* N-covered Si(100) at 13.5 N atoms/nm², starting from the clean p(2×2) buckled-dimer surface, reaction 1/2 N2(g) → N(surface), A = 1.18 nm² per surface cell: HSE06//r2SCAN+rVV10 (remark: r2SCAN+rVV10 missed its lab check on metals; a rebuilt layer, which a real surface needn't reach) avg. reaction energy, zero to current coverage -1.49 eV, mean energy change of the reaction on going from 10.2 nm⁻² to this coverage -1.84 eV
* initially bare 4H-SiC(11-20), after adsorbing 11.2 Cl per nm², reaction 1/2 Cl2(g) → Cl(surface), 1.07 nm² cell: r2SCAN+rVV10 (remark: this method missed its lab check on metals; a rebuilt layer, which a real surface needn't reach) avg. reaction energy, zero to current coverage -2.03 eV, mean energy change of the reaction on going from 7.5 nm⁻² to this coverage -1.24 eV
* Ge(111), with one Cl on each top Ge atom, after adsorbing 0.8 O per nm², reaction O(g) → O(surface), 1.25 nm² cell: rev-vdW-DF2//r2SCAN+rVV10 (remark: r2SCAN+rVV10 missed its lab check on metals; a rebuilt layer, which a real surface needn't reach) avg. reaction energy, zero to current coverage -4.48 eV